First-principles data

CoRe2B2 in Immm, orthorhombic was studied in r2SCAN meta-GGA, where its net moment equals 0.00 μB/atom.

Zn4SmAs4 in P-3m1, trigonal was studied in r2SCAN meta-GGA, where its energy of formation equals -0.56 eV/atom.

K2GeO2F2 in I4/mmm, tetragonal was studied in r2SCAN+rVV10, where its density equals 3.98 g/cm³, its energy above competing phases equals 129 meV/atom and its cohesive energy equals 4.29 eV/atom.

TiLi2Cl6 in R-3, rhombohedral was studied in G0W0 with the Bethe-Salpeter equation (from r2SCAN), where its computed optical gap by G0W0 and the Bethe-Salpeter equation equals 3.01 eV, its energy of the lowest direct exciton by G0W0 and the Bethe-Salpeter equation equals 3.04 eV and its computed binding energy of the exciton that the optical gap counts equals 1.41 eV.

Within r2SCAN meta-GGA, NbLiN2 in Pmma, orthorhombic is found to have a density of 4.58 g/cm³, an energy above competing phases of 15 meV/atom and a cohesive energy of 5.52 eV/atom.

CsGeIO6 in P312, trigonal was studied in DFT (PBE), where its net moment equals 0.00 μB/atom.

MnNa5O4 in Pmn21, orthorhombic was studied in r2SCAN meta-GGA, where its density equals 2.92 g/cm³, its energy above competing phases equals 20 meV/atom and its cohesive energy equals 3.64 eV/atom.

In the lab, ZnCa (CrB type, Cmcm) shows a density of 3.23 g/cm³ (X-ray density, X-ray diffraction). ZnCa in Pm-3m, cubic was studied in r2SCAN+rVV10, where its density equals 3.65 g/cm³, its cohesive energy equals 2.17 eV/atom and its states at Fermi level equals 0.595 per eV per atom.